1. CoCp(CO)2 adsorbed on Si-terminated CoSi2(111): rev-vdW-DF2 shortest Co-Si distance (adsorbate Co, surface Si) 2.36 angstrom, nearest-neighbour distance from adsorbate Co to surface Co 2.67 angstrom, shortest C-Co distance (adsorbate C, surface Co) 1.84 angstrom, r_max(Co–C), adsorbate-internal bonds 2.15 angstrom, maximum C-C bond length within the adsorbate 1.45 angstrom, r_max(C–O), adsorbate-internal bonds 1.19 angstrom
2. Co(CO)2(NO) on the Co/Si-terminated (100) surface of CoSi: rev-vdW-DF2 (remark: some starts fell apart, so it may be short-lived) shortest Co-Si distance (adsorbate Co, surface Si) 2.33 angstrom, nearest-neighbour distance from adsorbate Co to surface Co 2.56 angstrom, shortest C-Co distance (adsorbate C, surface Co) 1.92 angstrom, shortest N-Co distance (adsorbate N, surface Co) 1.81 angstrom, r_max(Co–C), adsorbate-internal bonds 1.91 angstrom, r_max(C–O), adsorbate-internal bonds 1.18 angstrom